First-principles data

BeP2 (beryllium diphosphide) in P21/c, neutral Be-on-P antisite (site 2 of 4), simulation box of 24 atoms; DFT (PBEsol); calculated gap between filled and empty levels 0.000 eV
CuSbS2 (copper antimony disulfide) in P-1, Co at the Cu position (2-fold site), sublattice concentration 1/8; DD-r2SCANH; calculated gap between filled and empty levels 0.000 eV
Mg5NiO6 in C2/m, neutral H interstitial, simulation box of 36 atoms; WC; calculated gap between filled and empty levels 0.594 eV
stannite Cu2HgSnTe4, P at the Te position, sublattice concentration 1/16; SG4; calculated gap between filled and empty levels 0.000 eV
MgVO3 in Cmcm; HISS; calculated gap between filled and empty levels 5.393 eV; largest spin moment on one atom 0.798 μB
LiLa2FeO6 in R-3, Ag at the Li position, sublattice concentration 1/4; BEEF-vdW (remark: not the ground state); calculated gap between filled and empty levels 0.000 eV
H6AlO4I in C2/c, Ge substituting for Al, 1 in 4; mTASK; calculated gap between filled and empty levels 2.422 eV
BaSr2O in Fd-3m; r2SCAN+rVV10; calculated gap between filled and empty levels 0.000 eV